1. Ba3P4(010) slab (space group Fdd2, orthorhombic), 9.2 Å thick: DFT-PBE conduction band minimum below the vacuum level 2.16 eV
2. B1 aluminium nitride(001) slab, 6.1 Å thick: DFT-PBEsol conduction band minimum below the vacuum level 1.67 eV; vs lab value: AlN (P63mc): electron affinity 1.9 eV
3. titanium orthosilicate(010) slab (space group Cmmm, orthorhombic), 12.7 Å thick: rSCAN conduction band minimum below the vacuum level 6.68 eV
4. Al2GaSb3(100) slab (space group Imm2, orthorhombic), 8.7 Å thick: HSE06@PBE conduction band minimum below the vacuum level 3.82 eV
5. layered lithium niobite(11-20) slab, 7.2 Å thick: DFT-HSE06 conduction band minimum below the vacuum level 2.26 eV
6. rhombohedral Bi2Se3 (space group R-3m), sheet, 2 layers: HSE06@PBE conduction band minimum below the vacuum level 4.94 eV
7. SnCdLa2O6(001) slab (space group P21/c, monoclinic), 9.0 Å thick: DFT-PBE conduction band minimum below the vacuum level 3.44 eV
8. MgO (space group Fm-3m), (110) surface, 10.5 Å film: PBEsol+D3(BJ) conduction band minimum below the vacuum level 2.28 eV; vs lab value: MgO (rocksalt, Fm-3m): electron affinity 0.85 eV (300 K)